We ran LDA on K<sub>4</sub>HgP<sub>2</sub> (potassium mercury phosphide) (R-3m, rhombohedral) (biaxially strained by +1% in the (11-20) plane) and found that its energy relative to the unstrained cell is 0.916 meV/atom and its mean in-plane stress, positive in tension is 0.438 GPa.
When Cr3Ge (Fm-3m) (+1% biaxial strain in the (111) plane) is calculated with PET-OMat-S (machine-learned potential), the energy relative to the unstrained cell is 2.170 meV/atom and the mean in-plane stress, positive in tension is 2.749 GPa.
We ran OFR2 on Y2Pd3ZnSi4 (P-4m2) (-2% biaxial strain in the (001) plane) (remark: doubtful) and found that its energy relative to the unstrained cell is 2.013 meV/atom.
We ran r2SCAN on A15 V<sub>3</sub>Ir (biaxially strained by +2.4% in the (110) plane) and found that its energy relative to the unstrained cell is 20.92 meV/atom and its mean in-plane stress, positive in tension is 10.15 GPa.
When ordered SnS<sub>0.4</sub>Se<sub>0.2</sub>Te<sub>0.4</sub> (R-3m, rhombohedral) (+1.6% biaxial strain parallel to (0001), zero out-of-plane strain) is calculated with optPBE-vdW, the energy relative to the unstrained cell is 4.533 meV/atom and the mean in-plane stress, positive in tension is 1.549 GPa.
We ran r2SCAN on bismuth oxysulphide (Pnnm, orthorhombic) (+1.5% biaxial strain parallel to (100), zero out-of-plane strain) and found that its energy relative to the unstrained cell is 3.749 meV/atom and its mean in-plane stress, positive in tension is 2.383 GPa.
We ran GFN1-xTB (tight binding) on NbCo<sub>2</sub>NiSi<sub>5</sub> (niobium cobalt nickel silicide) (P3m1, trigonal) (under uniaxial strain of +1% in the [1-100] direction) and found that its energy relative to the unstrained cell is 0.414 meV/atom and its uniaxial stress, positive in tension is 1.039 GPa.
When YZnAl (P63/mmc) (-3.6% biaxial strain in the (0001) plane) is calculated with r2SCAN, the energy relative to the unstrained cell is 30.14 meV/atom and the mean in-plane stress, positive in tension is -6.675 GPa.
We ran r2SCAN on hexagonal lanthanum oxysulphide (biaxially strained by +4.5% in the (0001) plane) and found that its energy relative to the unstrained cell is 38.99 meV/atom and its mean in-plane stress, positive in tension is 6.502 GPa.
We ran MACE-MPA-0 (machine-learned potential) on β-CeZnPO (biaxially strained by -0.75% in the (10-10) plane) and found that its energy relative to the unstrained cell is 1.083 meV/atom and its mean in-plane stress, positive in tension is -1.310 GPa.
We ran PET-MAD-S 1.6 (machine-learned potential) on Pd<sub>2</sub>AuMg intermetallic (P4<sub>2</sub>/mmc, tetragonal) (+1.5% strain along [110], no Poisson relaxation) and found that its energy relative to the unstrained cell is 2.213 meV/atom and its uniaxial stress, positive in tension is 2.842 GPa.
We ran SevenNet-l3i5 (machine-learned potential) on Lu2SnO (P4/nmm) (+4.5% uniaxial strain along [110], other dimensions held) and found that its energy relative to the unstrained cell is 21.57 meV/atom and its uniaxial stress, positive in tension is 7.228 GPa.
When cadmium metaniobate (C2/m, monoclinic) (-3.6% biaxial strain parallel to (001), zero out-of-plane strain) is calculated with PET-OMAD-S (machine-learned potential), the energy relative to the unstrained cell is 32.70 meV/atom and the mean in-plane stress, positive in tension is -11.59 GPa.
We ran MACE-MPA-0 (machine-learned potential) on BiCa2HfO6 (R3) (uniaxial [1-100] strain of +3%) and found that its energy relative to the unstrained cell is 6.365 meV/atom and its uniaxial stress, positive in tension is 4.745 GPa.
When Ta<sub>5</sub>Ag<sub>3</sub> intermetallic (C2/m, monoclinic) (biaxially strained by +0.8% in the (010) plane) is calculated with EAM (force field), the energy relative to the unstrained cell is 1.641 meV/atom and the mean in-plane stress, positive in tension is 1.776 GPa.
We ran r2SCAN on Cd<sub>4</sub>ZnHgSe<sub>5</sub>Te (Cm, monoclinic) (+3% strain along [001], no Poisson relaxation) and found that its energy relative to the unstrained cell is 5.190 meV/atom and its uniaxial stress, positive in tension is 2.070 GPa.